Calculated properties

| crystal | space group | case | theory | remark | result | experiment |
|---|---|---|---|---|---|---|
| DyCoSi(100) surface | Pnma | t_film = 3.5 Å | GGA-PBE | - | average nearest-neighbour interatomic distance 2.345 Å; separation of the film's two opposite outermost atomic planes 2.048 Å; minimum atomic pair distance r_min 2.273 Å | - |
| Hf2SnS2Se4 | Cm | - | r2SCAN+D3(BJ) | - | mean nearest-neighbour (NN) distance of tin for a coordination number of 6 2.642 Å; mean nearest-neighbour (NN) distance of hafnium for a coordination number of 6 2.638 Å | - |
| ordered Mg2Sn0.5Si0.5O4 | F-43m | neutral antisite Sn on the Mg sublattice (Sn_{Mg}), 28-atom host supercell | HSE06@PBE | - | calculated maximum bandgap in the neighbourhood of the Fermi energy 2.232 eV; calculated gap between the highest occupied and lowest unoccupied levels 1.495 eV | - |
| ordered HfNI0.5Br0.5 | - | S on the Br site (S_{Br}) in a sheet, 1-in-4 replacement | GGA-PBE | doubtful | E_vac − EF 6.40 eV | - |
| lithium tetrachlorogallate (LiGaCl4) | C2/m | freestanding sheet, 1 ML | PBE+D3(BJ) | - | average nearest-neighbour interatomic distance 2.385 Å; vertical distance between the top and bottom atoms 2.801 Å; a-axis length 3.557 Å; b-axis length 6.128 Å | - |
| rhombohedral bismuth(0001) surface | R-3m | t_film = 3.8 Å | GGA-PBEsol | - | calculated band gap 0.48 eV | bulk Bi (R-3m): smallest direct gap = 0.01 eV (semimetal, gap at L point, approximate) |
| ZnGeN2 | R-3m | neutral Ge vacancy, 28-atom cell | r2SCAN meta-GGA | - | total spin moment per cell 4.001 μB; largest atomic spin magnetic moment 0.295 μB | - |
| hafnium orthosilicate (HfSiO4) | Cmmm | (010) facet, t_film = 13.1 Å | GGA-PBE | - | γ_surf 1.13 J/m² | - |
| Mg3Br5Cl | - | freestanding sheet | r2SCAN+D3(BJ) | doubtful: it includes the strain energy of another functional's geometry | mixing energy relative to isostructural MgCl2 and MgBr2 sheets 2.458 meV atom⁻¹ | - |
| PbSnO2 | P4/nmm | freestanding sheet, 2-layer stack | rev-vdW-DF2 | - | E_vac − E_VBM 5.46 eV | - |
| ordered SnSi1.5Ge0.5C2 | P3m1 | - | GGA-PBEsol | - | density of electronic states g(E) within roughly 0.4 eV on either side of the Fermi level 0.180 states/eV per atom | - |
| Hf2Ta3 | C2/m | (100) surface, 13.8 Å film | GGA-PBEsol | - | density of electronic states g(E) within roughly 0.2 eV on either side of the Fermi level 1.179 states/eV per atom | - |
| BaRh2 | Fd-3m | Sr on the Ba site (Sr_{Ba}), 1-in-8 replacement | SevenNet-l3i5 (machine-learned potential) | - | substitution energy E_sub -0.34 eV | - |
| CsKNaAlH6 | F-43m | - | DFT-LDA | - | volume 13.1 A^3/atom | - |
| CdSnSb2 | R3m | neutral Sb vacancy (V_{Sb}) (next to 1 Cd and 3 Sn), 28-atom host supercell | GGA-PBEsol | - | mean radial displacement of the defect's first coordination shell (positive outward) -0.287 Å; max. displacement of host atoms 0.485 Å | - |
| Ca3S2Se(11-20) surface | P-6m2 | t_film = 6.0 Å | HSE06@PBE | - | E_vac − E_VBM 4.96 eV | - |
| Au3Sb4Sn2 | P-3m1 | - | GGA-PBEsol | - | density of electronic states g(E) within roughly 0.4 eV on either side of the Fermi level 0.368 states/eV per atom | - |
| Sc2Pt3Si2(010) surface | Pbam | t_film = 13.1 Å | DFT-LDA | doubtful: it includes the strain energy of another functional's geometry | γ_surf 2.08 J/m² | - |
| ordered Zn0.5Cd0.5Al2O4 | F-43m | - | GGA-PBE | - | mass per unit volume 4.742 g/cm3; average nearest-neighbour interatomic distance 1.958 Å; a-axis length 8.337 Å; mean nearest-neighbour (NN) distance of zinc for a coordination number of 4 2.021 Å; mean nearest-neighbour (NN) distance of cadmium for a coordination number of 4 2.097 Å | - |
| B6N3SbP2 | P31m | - | GFN1-xTB (tight binding) | - | volume 10.0 A^3/atom | - |
| SnHfO4(100) surface | Cmmm | t_film = 13.5 Å | GGA-PBEsol | - | calculated min. direct gap 1.559 eV | - |
| PtCuAl3(11-20) surface | P3m1 | t_film = 4.2 Å | GGA-PBE | - | γ_surf 1.21 J/m² | - |
| rock-salt nickel(II) oxide | - | - | GGA-PBEsol | doubtful | density of electronic states g(E) within roughly 0.2 eV on either side of the Fermi level 0.910 states/eV per atom; average Fermi velocity 4.231 10⁵ m/s | - |
| ordered In0.5Ga0.5Se | P3m1 | freestanding sheet, 1 ML | PBE0@PBE | - | calculated min. direct gap 3.113 eV | - |